Computed values

- AuRu2Nb2 (P4/mbm, no. 127), neutral Nb_{Au} defect, supercell of 30 atoms: r2SCAN+SOC density of states N(E) averaged over approximately EF ± 0.4 eV 0.685 states/eV per atom
- ZnCu2Y (Pnma, no. 62): MVS density of states N(E) averaged over approximately EF ± 0.4 eV 0.486 states/eV per atom
- Ga4Pd3IrLa2 (P-4m2, no. 115), neutral Pd_{La} defect, supercell of 30 atoms: r2SCAN+SOC density of states N(E) averaged over approximately EF ± 0.4 eV 0.537 states/eV per atom
- CuAu2Pd5 (I4/mmm, no. 139): r2SCAN density of states N(E) averaged over approximately EF ± 0.4 eV 0.975 states/eV per atom